## Y3ZrIr2Rh2 in P4mm, 2/2 superlattice
MS0 results
density of states within about 0.4 eV of the Fermi level: 0.499 states/eV per atom

## CsRbC2N2 in Pm, 1/1 superlattice
r²SCAN results
formation energy: -0.42 eV per atom

## Ti2TaMoCu2 in P21/m, 2/2 superlattice
EAM (force field) results
volume: 15.6 Å³ per atom

## ZrTa3Sn2 in Fmm2
DFT-LDA results
density of states within about 0.4 eV of the Fermi level: 0.705 states/eV per atom

## Rb2Al2AsP in P2/c, 2/2 superlattice
rSCAN results
remark: doubtful: it includes the strain energy of another functional's geometry
formation energy: -0.57 eV per atom

## V6GaNi in Pm-3, 1/1 superlattice
r²SCAN results
density: 6.935 g/cm³
mean distance to the nearest neighbour: 2.374 Å
lattice constant a: 4.702 Å
mean distance from Ni to its 12 nearest neighbours: 2.615 Å
mean distance from Ga to its 12 nearest neighbours: 2.642 Å

## PtAlIn in P4/nmm, 1/1 superlattice
r²SCAN+SOC results
volume: 19.4 Å³ per atom

## VPdPt in Pmmn, 2 + 2 superlattice
HSEsol+SOC results
density of states within about 0.4 eV of the Fermi level: 0.524 states/eV per atom

## Sr2La2LiCuS2Te4 in C2/m, 2/2 superlattice
PET-OMat-S (machine-learned potential) results
volume: 29.1 Å³ per atom

## ordered V3Al0.5Ga0.5 in Pm-3, 1/1 superlattice
GGA-PBEsol results
remark: doubtful
magnetic moment: 0.07 μB per atom

## CsKCAs2 in C2/m, 4 + 4 superlattice
r²SCAN+D3(BJ) results
formation energy: -0.11 eV per atom

## Ca4Zn2Al in R-3m
PET-OMat-S (machine-learned potential) results
bulk modulus: 25 GPa